DFT results

In the lab, CuGe2P3 (phase not stated) shows a band gap of 0.9 eV (298 K). r2SCAN predicts that CuGe2P3 (#8) has a theoretical band gap of 0.00 eV.